When TiWCuNi (F-43m) is calculated with DFT-PBE, the net magnetic moment is 0.14 μB/atom. When titanium aluminide (P-6m2) (superlattice period 1 + 1) is calculated with DFT-r2SCAN, the net magnetic moment is 0.35 μB/atom. We ran DFT-PBEsol on Ru2Si (P-62m) (same cell size and shape as Pd2Si) and found that its net magnetic moment is 0.15 μB/atom. We ran SCAN on Heusler LiNi2Sn (same cell size and shape as MgNi2Sn) and found that its net magnetic moment is 0.12 μB/atom. We ran DFT (LDA) on IrNi (P-3m1) (remark: doubtful) and found that its net magnetic moment is 0.03 μB/atom. When PtRhCu2 (I-4m2) is calculated with revPBE, the net magnetic moment is 0.14 μB/atom. When cobalt aluminide (P4/mmm) (same cell size and shape as TiAl) is calculated with DFT-PBEsol, the net magnetic moment is 0.35 μB/atom. When MoCu2Al (F-43m) is calculated with DFT-PBEsol, the net magnetic moment is 0.26 μB/atom. We ran LAK on A15-type V3Ge (same cell size and shape as V3Si) and found that its net magnetic moment is 0.15 μB/atom. When CoTe (P63/mmc) (on the lattice of RhTe) is calculated with DFT-PBEsol (remark: doubtful), the net magnetic moment is 0.00 μB/atom. We ran DFT-r2SCAN on MoIrCo2 (P4/mmm) and found that its net magnetic moment is 0.33 μB/atom. When NiCuAl2 (P4/mmm) (same cell size and shape as PtCuAl2) is calculated with DFT-PBEsol, the net magnetic moment is 0.00 μB/atom. When Mg2FeF6 (Fm-3m) is calculated with DFT-PBEsol, the net magnetic moment is 0.49 μB/atom. When TiGa2 (P6/mmm) is calculated with DFT-PBE (remark: doubtful), the net magnetic moment is 0.11 μB/atom. We ran DFT-PBE on RhCoNiAl3 (P4mm) and found that its net magnetic moment is 0.09 μB/atom. When nickel monoaluminide (P4/mmm) (same cell size and shape as TiAl) is calculated with DFT (LDA), the net magnetic moment is 0.00 μB/atom. When MgCuO2 (P-4m2) is calculated with HSEsol, the net magnetic moment is 0.25 μB/atom. When NiCu3 (Pm-3m) (on the lattice of PtCu3) is calculated with vdW-DF-cx, the net magnetic moment is 0.00 μB/atom. When HfNi2 (Fd-3m) (same cell size and shape as YNi2) is calculated with DFT-r2SCAN, the net magnetic moment is 0.00 μB/atom. When double perovskite Ba2LaIrO6 (R-3) (same cell size and shape as Ba2LaTaO6) is calculated with DFT-PBEsol, the net magnetic moment is 0.20 μB/atom. We ran DFT-PBEsol on Hf2VTiN4 (I4/mmm) (remark: not the ground state) and found that its net magnetic moment is 0.15 μB/atom. We ran SCAN on HfNiGe (F-43m) (same cell size and shape as HfNiSn) and found that its net magnetic moment is 0.00 μB/atom. When MoAu3 (Fm-3m) is calculated with DFT-PBE (remark: not the ground state), the net magnetic moment is 0.30 μB/atom. When CuZn2O3 (I4/mmm) is calculated with r2SCAN+D3(BJ), the net magnetic moment is 0.17 μB/atom.